We ran DFT-r2SCAN on ZrTaRu in No. 63 and found that its states at the Fermi level is 0.40 per eV per atom. When Mn6O11F in C2 is calculated with r²SCAN+U, the states at the Fermi level is 0.11 per eV per atom. We ran DFT-r2SCAN on Y3NbRu4 in P4/mmm and found that its states at the Fermi level is 0.36 per eV per atom. We ran DFT-r2SCAN on SrMnPdAs2 in No. 119 and found that its states at the Fermi level is 0.39 per eV per atom.